crystal & system & theory & remark & C_Q(¹⁷O) [MHz] & quadrupolar asymmetry \\
\hline
a-InGaZnO4 (cooling rate 3 K/ps) & O atom (bonded to 2 In, 1 Ga and 1 Zn; 3.55 Å from the defect) at interstitial H (charge -1; as a hydroxyl; nearest metals Ga at 2.4 Å, Zn at 2.6 Å, Ga at 2.6 Å, In at 2.7 Å and In at 2.9 Å) & r²SCAN & such values missed their lab check; a learned potential made the glass; metals trap two of the electrons, and in HSE06 such forms are almost never as stable as charge +1; includes a lasting rearrangement of the glass & -1.58 & 0.83 \\